Computed values

wurtzite GaN, Au dopant on a Ga site, +1 charge state, S = 3/2, near-C3v symmetry; DD-PBE0 on HSE06 geometries; spin population summed over all Au atoms 0.80 electrons; spin population summed over all Ga atoms 0.03 electrons; spin population summed over all N atoms 2.16 electrons
the reaction AlH3(N(CH3)3)* → AlH3* + N(CH3)3* on Ir(111) precovered with 1.9 hfac per nm², 1.61 nm² cell, hfac: hexafluoroacetylacetonate; harmonic transition-state theory on optB88-vdW//rev-vdW-DF2 (remark: the same calculation in rev-vdW-DF2 missed its lab check on clean surfaces' barriers; it may split as it lands; the barrier may be too high, as the path starts above the reactants' lowest state; only an estimate, as no saddle converged; may be too fast, as any rise to the separated fragments isn't counted; further bonds break past the saddle); log10 of the forward rate constant in s⁻¹ at 200 °C -11.4; log10 of the forward rate constant in s⁻¹ at 300 °C -7.1; log10 of the forward rate constant in s⁻¹ at 400 °C -4.1
amorphous InGaO_x (In/Ga = 1/1), In atom (neighbours O at 2.11, 2.15, 2.17, 2.28 and 2.31 Å; H at 1.77 Å; nearest metal Ga at 3.04 Å; 1.77 Å from the defect) at interstitial H (charge -1; as H on metal; nearest metals In at 1.8 Å, In at 2.1 Å, Ga at 2.7 Å, In at 3.2 Å and Ga at 3.4 Å); LAK ΔSCF on r2SCAN geometries (remark: not checked against measurements; a learned potential made the glass; usually not the lowest form at this charge; includes a lasting rearrangement of the glass; without the cell's charged background, about 0.2 eV higher per unit of positive charge); core-electron binding energy shift ΔCEBE of In 3d from the In mean in the defect-free film -0.43 eV
short-circuited Ru(0001)/Pca2_1-ZrO₂(111)/Ru(0001) heterostructure, 6 cation planes thick, hcp Ru strained to fit the film, abrupt single-domain model, polarization counted from cubic fluorite, with 1/2 H added for each outermost cation at its top interface, polarized toward the top interface, at the interface that the polarization points away from; r2SCAN+rVV10 (remark: not checked against measurements); number of contacts from film O to electrode Ru, normalized by interface area 10.9 per nm²; minimum distance between O in the film and Ru in the electrode 1.98 Å; average O(film)–Ru(electrode) contact distance 2.17 Å; number of contacts from film Zr to electrode Ru, normalized by interface area 32.8 per nm²; minimum distance between Zr in the film and Ru in the electrode 2.95 Å; average Zr(film)–Ru(electrode) contact distance 3.44 Å
Si vacancy containing 3 H atoms close to the interface between Si₄O₅N₂ and the underlying Si(001), 1.0 Å on the silicon side of interface no. 1; r2SCAN meta-GGA (remark: one site in one model; not checked against measurements); total binding energy with respect to 3 isolated H atoms (positive = stable), with the charge state held at +1 8.77 eV; total binding energy with respect to 3 isolated H atoms (positive = stable), with the charge state held at 0 8.66 eV; Eb relative to 3 isolated H atoms (Eb > 0 if bound), EF at the valence band maximum of Si 8.77 eV; binding energy vs. 3 free H atoms (bound if > 0), Fermi energy at the centre of the Si gap 8.66 eV; binding energy relative to 3 atomic H (positive if bound), EF = E_VBM + Eg of Si 8.66 eV
aqueous conversion of [Cd(C2H8N2)(OH)(H2O)2]⁺ (distorted trigonal bipyramidal, singlet, ligand bound by 2 amine N) to [Cd(C2H8N2)(OH)(H2O)]⁺ (tetrahedral, singlet, ligand bound by 2 amine N), balanced by liquid water; ligand, in any protonation state: ethylenediamine; r2SCAN-D4/SMD//B3LYP-D4 with no outer waters (remark: not checked against measurements); standard free energy change ΔG° at 25 °C -0.2 kJ mol⁻¹
MoSi₂ [I4/mmm, #139], cleavage through a sheet of Fe on Mo sites in the (001) plane, C11b, Fe areal density 2.44 atoms/nm², i.e. 1 per 4 primitive cells of the cleavage plane, no net charge, cleavage between layers separated by 1.33 Å, symmetric Si termination; r2SCAN meta-GGA; unrelaxed E_sep (opening δ = 2.2 Å) 4.320 J/m^2; unrelaxed W_sep at large separation 4.667 J/m^2
hydroxylated bixbyite In₂O₃(111) surface with a bridging OH density of 3.4 nm⁻², reaction O-Sn(iPr)(NMe2)2* + H2O → O-Sn(iPr)(NMe2)(OH)* + HNMe2 (co-reactant's ligand exchange; following O-H* + Sn(iPr)(NMe2)3 → O-Sn(iPr)(NMe2)2* + HNMe2; the grafted Sn is bonded to one O of the surface), 1.78 nm² slab cell; HSE06-D3(BJ)//r2SCAN+rVV10 (remark: not checked against measurements); pre-reaction adsorption energy, negative when bound -0.71 eV; E_rxn (separated products vs. separated reactants) 0.19 eV; energy of reaction from isolated reactants to isolated products, at the best site identified -0.10 eV; pre-desorption reaction energy, from separated reactants to adsorbed products -1.13 eV; desorption energy of the gaseous product 1.32 eV
alpha-AlF3 [R-3c], Sc on Al's site; HSE06 hybrid DFT (remark: this charge state isn't settled); nearest-neighbour distance dNN of Sc (neighbour: F), charge 0 1.97 Å; Sc dopant offset from the lattice site at q = 0 0.00 Å; nearest-neighbour distance dNN of Sc (neighbour: F), charge -1 2.06 Å; Sc dopant offset from the lattice site at q = -1 0.00 Å
CoSi [P213], free-standing 1.1 nm thick (100) film, 20 atomic layers, both faces Co/Si-terminated and cut 0.87 Å above the next Co/Si layer, with 5.2 Cl atoms/nm² adsorbed in an ordered layer on the top face, 300 K, current along the more conductive in-plane <100> axis, by projection on atomic spheres; r2SCAN meta-GGA (remark: magnetic here, unlike the bulk, perhaps spuriously; functionals differ widely on its moments); layer-resolved ballistic conductance fraction (layer 6 from the top, Si plane) 0.3 %; layer-resolved ballistic conductance fraction (layer 7 from the top, Si plane) 0.4 %; layer-resolved ballistic conductance fraction (layer 8 from the top, Co plane) 6.1 %; layer-resolved ballistic conductance fraction (layer 9 from the top, Co plane) 7.5 %; layer-resolved ballistic conductance fraction (layer 10 from the top, Si plane) 0.4 %; layer-resolved ballistic conductance fraction (layer 11 from the top, Si plane) 0.5 %
the gas-phase ligand exchange Rh(EtCp)(CO)2 + Al(CH3)3 → Rh(CH3)(CO)2 + Al(EtCp)(CH3)2; transition-state theory with Eckart tunneling on PBE0-D3(BJ)//ωB97X-D3(BJ) (remark: not checked against measurements; one step's saddle wasn't found in DFT); log10 k at 100 °C (high-pressure limit, k in cm³ molecule⁻¹ s⁻¹) -29.5; log10 k at 200 °C (high-pressure limit, k in cm³ molecule⁻¹ s⁻¹) -25.5; log10 k at 300 °C (high-pressure limit, k in cm³ molecule⁻¹ s⁻¹) -23.6; log10 k at 400 °C (high-pressure limit, k in cm³ molecule⁻¹ s⁻¹) -22.3
intermediate of the gas-phase reaction Hf(CH3O)(MeCp)2(CH3) + SiH(NH2)3 → HfH(MeCp)2(CH3) + Si(NH2)3(OCH3), singlet, with both the old and the new bonds; second reactant: a molecular model of a hydride on nitride; surface modeled: silicon nitride; r2SCAN-D4//ωB97X-D3(BJ) (remark: not checked against measurements); enthalpy at 298 K with respect to the infinitely separated reactants 11.6 kJ mol⁻¹
non-crystalline In–Ga–Zn oxide with [In]:[Ga]:[Zn] = 1:3:6, O atom (bonded to 1 In, 1 Ga and 2 Zn; 2.71 Å from the defect) at interstitial H (charge -1; as H on metal; nearest metals Ga at 1.6 Å, Ga at 2.0 Å, Ga at 2.9 Å, In at 3.0 Å and Zn at 3.3 Å); LAK on r2SCAN geometries (remark: such values missed their lab check; a learned potential made the glass; usually not the lowest form at this charge); oxygen-17 quadrupolar coupling C_Q 2.64 MHz
β-Si₃N₄(0001) terminated with 6.0 NH₂ and 6.0 NH groups per nm², reaction N-H* + SiH2Me2 → N-SiHMe2* + H2 (first ligand exchange), periodic cell with a 1.50 nm² cross section; r2SCAN+rVV10 (remark: this method missed its lab check on barriers); activation energy from the adsorbed state 1.54 eV; energy of the transition state with respect to the infinitely separated reactants 1.19 eV; transition-state energy relative to the adsorbed products 1.94 eV; effective activation barrier E_eff (maximum height of any state above any preceding state, desorption included) 1.54 eV
bilayer of GaSe-type GaInS2 (S-In-Ga-S from the bottom) on HfSe2 sliding from AbC AccA to AbC BaaB stacking, stacking sequence read from the bottom up, capital letters denote anions, lattice-matched by strain; rev-vdW-DF2 (remark: not checked against measurements); lattice const. 3.734 Å; shift in the vacuum electrostatic potential step, Δ(V_above − V_below) -67.1 mV; half the magnitude of the change in 2D out-of-plane polarization on switching 0.297 pC/m
fully strained Si₀.₅Ge₀.₅ epilayer on (001)-oriented silicon, Ge atom (bonded to 1 Si at 2.41 Å and 2 Ge at 2.46 to 2.53 Å; 2.0 Å from the defect's centre; 4.8 Å into the Si0.5Ge0.5 from the interface) at a Ge vacancy (charge -1; spin moment 1 μB; 3.5 Å into the Si0.5Ge0.5 from the interface) in a stack; PBEsol ΔSCF on HSE06 geometries (remark: atoms' shifts narrowly missed their lab check; one small model of the interface); initial-state contribution to the Ge 2p core-level shift relative to the same atom without the defect -0.50 eV; final-state (screening) contribution to the Ge 2p binding energy shift relative to the same atom in the defect-free structure -0.19 eV